Within r²SCAN-L, hexagonal TiMoN2 (P-6) is found to have a formation energy of -1.15 eV atom⁻¹.

Ca2Mg3Pd2 (C2/m) was studied in DFT-HSE06, where its θ_D from elastic constants equals 279.5 K.